Computed values

[PBE0@PBE] ordered Ge₀.₂₅Si₀.₇₅ (P3m1), (11-20) facet, hydrogen-terminated film, 7.8 Å thick: electron affinity χ = 2.57 eV
[PBEsol] AlCu (P2₁/m), (010) facet, 5.4 Å thick layer (remark: doubtful): DOS within ~0.2 eV of E_F = 0.419 states/eV per atom
[PET-OMAD-S (machine-learned potential)] ordered Sc₀.₅Ga₀.₅N (R-3m), (11-20) facet, 4.6 Å thick layer: specific surface energy = 2.45 J/m²
[r2SCAN] Pd₆ZnPb (P4/mmm), neutral point defect Pd_{Pb}, supercell size: 32 atoms: average outward relaxation of the first-neighbor shell around the defect = -0.045 Å, displacement d_max of the most displaced host atom = 0.056 Å
[r2SCAN] calcite-type AlBO₃, point defect P_{O}, P doping level: 4.17%: a = 4.543 Å, c = 13.99 Å, average distance from the impurity site to its closest neighbour = 1.786 Å, relative change in volume per atom = 5.337 %
[SCAN] A15 Nb₃Ge, neutral point defect Vac_{Nb}, supercell size: 32 atoms, chemical potential limit: Nb-rich (remark: doubtful: it includes the strain energy of another functional's geometry): defect formation enthalpy ΔH_f = 1.64 eV
[PBE] delafossite PdCoO₂ (R-3m), (11-20) facet, 8.6 Å thick layer: specific surface energy = 1.47 J/m²
[SevenNet-0 (machine-learned potential)] MnFeCo₂ (P4mm): isotropic shear modulus μ (Hill approximation) = 100.8 GPa, Young's modulus (Voigt–Reuss–Hill average) = 278.0 GPa, elastic tensor component C11 = 562.7 GPa, elastic tensor component C12 = 257.3 GPa, elastic tensor component C13 = 349.9 GPa, elastic tensor component C33 = 432.1 GPa
[PBEsol] zinc-blende InSb (F-43m), Sn substituting for Sb, 1 in 16: a = 6.519 Å, mean dopant–neighbour distance over the 4 closest atoms = 2.776 Å, relative change in volume per atom = -0.102 %
[LDA] HfTiVN3 (P3m1), neutral Hf vacancy, 24-atom cell, from the pure elements (remark: doubtful: it includes the strain energy of another functional's geometry): defect formation enthalpy ΔH_f = 3.10 eV
[r2SCAN] LiAlSi (P4/nmm), Cd substituting for Al, 6.25% Cd: DOS within ~0.4 eV of E_F = 0.130 states/eV per atom
[rSCAN] In₃NPAs (P3m1), point defect C_{N}, site fraction 1/4 (remark: doubtful: it includes the strain energy of another functional's geometry): substitution energy E_sub = 1.85 eV
[PBE] TiPt₈ (I4/mmm), neutral point defect Vac_{Pt} (next to 11 Pt and 1 Ti), supercell size: 27 atoms: DOS within ~0.4 eV of E_F = 0.864 states/eV per atom
[PBEsol] TaNbP4 (Cm), (010) surface, 4.9 Å film: specific surface energy = 2.17 J/m²
[LDA] CuAu-ordered Al₀.₅Ga₀.₅N (P-4m2), point defect C_{N}, site fraction 1/16: substitution energy E_sub = 4.93 eV
[PBE] TaVO5 (Pmn21), (100) surface, 9.4 Å film: ionization energy = 6.55 eV